First-principles data

HISS run on Ba2SrLa3Ca6 [I4mm] finished: theoretical energy band gap = 0.00 eV